Simulation summary

## cubic indium oxide, complex of a Sn atom occupying an In lattice site and the O self-interstitial, charge 0, spin 1/2, on the In site with 6 O at a mean 2.19 Å, about C1 symmetry, nucleus: In with 6 O at 2.11 to 2.22 Å, 2.11 Å from the atom with the most spin
DD-PBE0 on HSE06 geometries results
remark: this charge is never the stable one
quadrupole coupling eQVzz/h of ¹¹⁵In: 192 MHz
net spin on the atom (in its Voronoi cell): -0.006 electrons